1. copper diselenide (CuSe$_{2}$) in Pnnm, #58, r2SCAN-relaxed structure, c < a < b: r2SCAN ρ₀λ product along a (constant mean free path approximation) 11.2 ×10⁻¹⁶ Ω m², ρλ along the b axis at constant λ 15.9 ×10⁻¹⁶ Ω m², ρ₀λ product along c (constant mean free path approximation) 14.4 ×10⁻¹⁶ Ω m², resistivity-mean free path product ρλ in the constant-λ approximation (from the orientationally averaged conductivity) 13.6 ×10⁻¹⁶ Ω m²
2. single F-for-O substitution in an amorphous oxide with cation composition In:Ga:Zn = 2:1:1, n-type limit (E$_{F}$ at the CBM), chemical potentials set by ½F$_{2}$ and ½O$_{2}$, original first shell of the O site: Zn at 1.98 Å, In at 2.07, 2.15 and 2.28 Å: HSE06 (remark: a learned potential made the glass; not checked against measurements; one site in one model) E^f (q = +1) -1.26 eV, E^f (q = -1) -0.24 eV
3. gallium nitride (GaN), K$_{\mathrm{Ga}}$, charge-state-specific ground-state geometry: HSE06 (remark: not checked against measurements) relaxation volume (charge state -1, electron reservoir at the VBM) 15.2 Å^3, trace of the relaxation volume tensor for q = -1, E$_{F}$ at the CBM 9.1 Å^3, strain derivative of the defect formation energy, dE_f/dε, for biaxial tension in the (001) plane, q = -1, E$_{F}$ at the VBM -290 meV/%, strain derivative of the defect formation energy for uniaxial stress along [100] (tensile strain positive), charge state -1, E$_{F}$ at the VBM, minimum over defect orientations -103 meV/%, upper limit over orientations of the formation energy vs. tensile strain slope, uniaxial stress along [100], charge -1, Fermi energy at the valence band edge -90 meV/%
4. Ru(0001) surface with a cyclopentadienyl adlayer, A = 1.59 nm²: rev-vdW-DF2 surface work function at 0.6 adsorbates/nm² 4.74 eV, Δq$_{Bader}$ per adsorbate (mean, negative for electron gain) at 0.6 nm⁻² -0.31 e, surface work function at 1.3 adsorbates/nm² 4.33 eV, Δq$_{Bader}$ per adsorbate (mean, negative for electron gain) at 1.3 nm⁻² -0.36 e, surface work function at 1.9 adsorbates/nm² 3.97 eV, Δq$_{Bader}$ per adsorbate (mean, negative for electron gain) at 1.9 nm⁻² -0.41 e
5. stack of SiO2 on the polar faces of 4H-SiC, interface 2, the C face, (000-1), of 4H-SiC against SiO2: HISS (remark: one small model of the interface; the same calculation in HSE06 missed its lab check) valence band offset (VBM of 4H-SiC less that of amorphous SiO2) 2.66 eV, conduction band offset (CBM of amorphous SiO2 less that of 4H-SiC) 2.21 eV
6. silicon (Si) in P6$_{3}$/mmc, #194, interstitial He at the I3 (T2) stacking fault on (0001), q = 0, with respect to the lowest-energy site in the bulk: HSE06 on r2SCAN geometries (VASP) (remark: not checked against measurements) segregation energy at a site with 6 silicon neighbours, 0.0 Å from the fault centre -0.003 eV
7. molybdenum (Mo) in Im$\bar{3}$m, #229, Si randomly substituted for Mo, 3.0 defects per 100 lattice sites: r2SCAN on PBEsol geometries DOS at E$_{F}$ 0.51 states/(eV atom)
8. Rh(111)/wz-Al$_{0.67}$Sc$_{0.33}$N(0001)/Rh(111) heterostructure under short-circuit conditions, 8 cation planes thick, ordered alloy with zigzag chains of the rarer cation, fcc Rh strained to fit the film, abrupt single-domain model, at the interface that the polarization points away from: r2SCAN+rVV10 (remark: not checked against measurements) film–electrode spacing, measured from the outermost cations to the first electrode plane 2.50 Å, buckling of the first electrode layer 0.32 Å, Bader charge per unit area of the electrode half nearer the interface 1.26 e/nm², mean Bader charge on the outermost nitrogen atoms of the film -1.87 e, z(outermost N) − z(outermost cations) in the film (z pointing outward) 0.75 Å
9. amorphous oxide of Ga and Zn in the atomic ratio 1:5, O atom (bonded to 3 Ga and 1 Zn; to 1 Ga and 3 Zn without the defect; 2.38 Å from the defect) at an O vacancy holding one H (charge -1; as H on metal; the missing O was bonded to 2 Ga and 1 Zn; nearest metals Ga at 1.7 Å, Zn at 1.8 Å, Ga at 2.5 Å, Zn at 3.1 Å and Zn at 3.3 Å): LAK on r2SCAN geometries (remark: such values missed their lab check; a learned potential made the glass; metals trap two of the electrons, and in HSE06 such forms are almost never as stable as charge +1) C_Q(¹⁷O) 2.54 MHz
10. quartz (silica) in P3$_{2}$21, #154, (B$_{\mathrm{Si}}$ + C$_{\mathrm{O}}$) complex, charge +1, C1 symmetry, local vibrational mode: the 3rd highest of 4: RPBE at r2SCAN's lattice (remark: its lab check passed, but had no case like this) harmonic frequency ω 1272 cm-1
11. the gas-phase dissociative ionization e⁻ + SiMe2(NHtBu) → SiMe2⁺ + NHtBu + 2 e⁻: PBE0-D3(BJ)//ωB97X-D3(BJ) (remark: not checked against measurements) 0 K thermochemical limit for the reaction 10.82 eV
12. H interstitial near the Si(001) interface with Si$_{3}$N$_{4}$, 8.5 Å into Si from interface 1, 2 Si bonds at q = +1, 1 Si bonds at q = -1: HSE06 (remark: one site in one model; a metastable level; this method missed its lab check) energy of the +1/0 charge transition level above the valence-band maximum of silicon 0.96 eV, E$_{C}$ − E$_{t}$ (+1/0, Si) 0.16 eV, (+1/0) charge transition level above the a-Si$_{3}$N$_{4}$ VBM 2.53 eV, (+1/0) charge transition level below the CBM of amorphous Si$_{3}$N$_{4}$ 1.91 eV, energy of the 0/-1 charge transition level above the valence-band maximum of silicon 0.75 eV, E$_{C}$ − E$_{t}$ (0/-1, Si) 0.37 eV
13. V_O + 2 H near the amorphous SiO$_{2}$/amorphous InGaZnO$_{4}$ interface, model 2, 1.2 Å into the a-InGaZnO$_{4}$ from interface 1: r2SCAN (remark: one site in one model; the defect moves or rebonds away from this site; a nearby site is lower; a lower structure may be missing; the passivant doesn't stay bonded at the defect; an unsure charge correction; not checked against measurements) total binding energy with respect to 2 isolated H atoms (positive = stable), Fermi level at the a-InGaZnO$_{4}$ valence band edge 9.81 eV, total energy gain from adding 2 free H atoms, with the Fermi level in the middle of the gap of amorphous InGaZnO$_{4}$ 8.30 eV, E$_{bind}$(2 H) referenced to free atoms, positive for binding, at E$_{F}$ = E$_{C}$ of a-InGaZnO$_{4}$ 6.79 eV
14. HfClF$_{3}$···Al(CH$_{3}$)$_{2}$F product complex formed by gas-phase ligand exchange between HfF$_{4}$ and Al(CH$_{3}$)$_{2}$Cl, in the singlet electronic state: PW6B95-D3(BJ)//ωB97X-D3(BJ) (remark: not checked against measurements) H$_{rel}$ (298 K, separated reactants as zero) -147.8 kJ/mol
15. the gas-phase reaction Ge(OEt)4 + H2S → Ge(OEt)3(SH) + EtOH: CCSD(T)//PBE0-D3(BJ) (remark: not checked against measurements) reaction enthalpy change, ΔH$_{rxn}$ (298 K) 1.6 kJ/mol
16. rhodium silicide (RhSi) in P2$_{1}$3, #198, N$_{\mathrm{i}}$: PBEsol + defect scattering theory (remark: not checked against measurements; only the initial slope, as a whole at.% may add far less; may not be converged with the cell's size) Δρ$_{0}$/c in the dilute limit 429 μΩ cm per at.%
17. Rh$_{6}$LaGe$_{4}$ in P$\bar{6}$m2, #187, relaxed using the r2SCAN functional: r2SCAN specific Sharvin conductance, (0001) plane 0.403 ×10¹⁵ S/m², specific Sharvin conductance, (10$\bar{1}$0) plane 0.307 ×10¹⁵ S/m², specific Sharvin conductance, (11$\bar{2}$0) plane 0.309 ×10¹⁵ S/m², specific Sharvin conductance, (10$\bar{1}$1) plane 0.366 ×10¹⁵ S/m²
18. wurtzite ZnO in P63mc, Se on O's site, neutral, 1e20 defects/cm³: HSE06 (partly with r2SCAN force constants) + T-matrix and Boltzmann transport (remark: the same calculation in r2SCAN missed its lab check) average defect scattering rate of 1.5 THz phonons from the force-constant difference alone 1.6 ns⁻¹, average defect scattering rate of 2 THz phonons from the force-constant difference alone 9.7 ns⁻¹, average defect scattering rate of 3 THz phonons from the force-constant difference alone 49 ns⁻¹, average defect scattering rate of 4 THz phonons from the force-constant difference alone 42 ns⁻¹
19. cobalt aluminide (CoAl) in Pm$\bar{3}$m, #221: r2SCAN on rescaled PBEsol geometries (remark: not checked against measurements) ballistic conductance per cross-sectional area of the bulk crystal for [1$\bar{1}$0] transport at 300 K 0.379 ×10¹⁵ S/m²
20. gaseous Rh(CH3)Cl2: PW6B95-D3(BJ)//ωB97X-D3(BJ) energy of the singlet state with respect to the triplet state 12.0 kJ/mol
21. monoclinic (P21/c) HfO2 with Tb on 12.5% of the cation sites and compensating vacancies on 3.12% of the O sites, stress-free, one quasi-random Hf28Tb4O62 cell: r2SCAN+rVV10 mean static dielectric constant at fixed strain 17.2, minimum principal value of the static relative permittivity tensor at fixed strain 14.8, second-largest principal static permittivity at constant strain 17.7, maximum principal value of the clamped static dielectric tensor (constant strain) 19.1
22. gas-phase dissociation GaCl(OMe)⁻ → GaCl + OCH3⁻: ωB97M-V//ωB97X-D3(BJ) (remark: not checked against measurements) 0 K dissociation energy 2.62 eV
23. the gas-phase reaction Mo(CO)5 + Si(NH2)(OSiH3)3 → MoH(NHSi(OSiH3)3)(CO)5, second reactant: a molecular model of an amino group on oxide; surface modeled: silicon oxynitride: transition-state theory with Eckart tunneling on r2SCAN-D4//ωB97X-D3(BJ) (remark: not checked against measurements; the pair has a much lower bound form, so the molecule may stay on the site instead) common logarithm of the high-pressure limiting rate coefficient in cm³ molecule⁻¹ s⁻¹ at 100 °C -27.0, common logarithm of the high-pressure limiting rate coefficient in cm³ molecule⁻¹ s⁻¹ at 200 °C -24.8, common logarithm of the high-pressure limiting rate coefficient in cm³ molecule⁻¹ s⁻¹ at 300 °C -23.3, common logarithm of the high-pressure limiting rate coefficient in cm³ molecule⁻¹ s⁻¹ at 400 °C -22.2
24. β-phase Si$_{3}$N$_{4}$ (0001) facet with areal densities [Cl] = 6.0 nm⁻² and [NH] = 6.0 nm⁻², (dimethylamino)trimethylsilane adsorbed, surface cell area 1.50 nm², p = 10 Pa: transition-state theory on r2SCAN+rVV10 (remark: not checked against measurements) common logarithm of the fraction of sites occupied by the intact molecule at equilibrium at 250 °C, disregarding reactions -9.1